Simulation summary

formula & symmetry & case & functional & remark & result \\
\hline
Sc0.875Y0.125VO4 & I41/amd & random alloy & r²SCAN & - & formation energy -3.15 eV per atom \\
RuPr3I3 & P21/m & (1 0 -1) surface, outermost layer 2 I, subsurface 2 Pr & r2SCAN+rVV10 & - & surface energy 0.33 J/m² \\
NiMg2O4 & Imma & (1 1 0) surface, outermost layer half a plane of Mg, subsurface MgNiO4 & r2SCAN+U & - & empty surface states below conduction bottom 0.11 eV; tensile surface stress averaged over directions 2.0 N/m \\
UPb & I41/amd & (112) surface, ending in UPb over UPb & r²SCAN & - & tensile surface stress averaged over directions 0.2 N/m \\
CuC2N3 & Cmcm & (1 0 0) surface, outermost layer CuC2N3, subsurface CuC2N3, from the bulk band edges & HSE & - & electron affinity 3.11 eV \\
A-site-ordered perovskite Al4Mn3YO12 & - & (2 1 1) surface, outermost layer O, subsurface MnAl (out of YMnAl2) and O, from the bulk band edges & HSE & - & ionization energy 8.03 eV \\
Li2Mg2P3O9N & P213 & S on O's site, site 12b at 0.01 0.89 0.21, in equilibrium with the phases into which the crystal would decompose & r2SCAN with HSE06 band edges & further charges may be stable & formation energy with Fermi level at valence band top (charge +1) -0.87 eV; formation energy with Fermi level at valence band top (charge 0) 0.77 eV \\
rhombohedral Al4C3 & - & N_C center, Wyckoff site 6c, atomic coordinates 0, 0, 0.22 & DD-RSH-CAM & further charges may be stable & transition level above valence band (+1/0) 2.30 eV; transition level below conduction band (+1/0) 0.02 eV \\
GaAgSiSe4 & I-4 & substitutional vanadium on the gallium site, optimal growth conditions for forming the defect & r2SCAN+rVV10 with HSE06 band edges & - & formation energy with Fermi level in mid gap 0.71 eV \\
Ni2RhSe6 & C2/m & - & r2SCAN+rVV10 & - & exfoliation energy 36.1 meV/Å²; exfoliation energy 134 meV/atom; exfoliation energy without relaxing the layer 43.6 meV/Å²; layer states at Fermi level 0.32 per eV per atom; layer work function 5.51 eV \\
Ni2ZrLaGe2 & P-3m1 & (0001) surface, outermost layer half a plane of La, subsurface Ge & r²SCAN & - & surface energy 1.44 J/m² \\
Ag2GeS3 & Cmc21 & Ge_S center, position 4a, x/a = 0, y/b = 0.36, z/c = 0.83 & r2SCAN with HSE06 band edges & - & transition level above valence band (0/-1) 1.19 eV; transition level below conduction band (0/-1) 0.45 eV \\
Bi3Sr7O2 & I4/mmm & (0 0 1) surface, outermost layer SrBi, subsurface O and, on the other side, outermost layer O, subsurface 2 Sr & r2SCAN+rVV10 & - & mean surface energy 0.46 J/m²; mean tensile surface stress averaged over directions 0.9 N/m \\
alpha-quartz SiO2 & P3221 & As on Si's site next to F on O's site & r²SCAN & - & binding energy (positive if they attract) (As_Si(+1) + F_O(+1) → As_Si–F_O(+2)) -1.04 eV; binding energy (positive if they attract) (As_Si(-1) + F_O(+1) → As_Si–F_O(0)) 4.10 eV; binding energy (positive if they attract) (As_Si(-1) + F_O(-1) → As_Si–F_O(-2)) 0.59 eV \\
Ru0.5Ag0.5 & P63/mmc & random alloy & r²SCAN & - & mixing energy 482.5 meV/atom; interaction parameter 1.930 eV per shared site; density 11.28 g/cm³; volume above Vegard's law 0.4 % \\
YScO3 & Pnma & Sc and Y on each other's sites, charge: 0 & r²SCAN & - & energy to exchange two nearby atoms 1.27 eV \\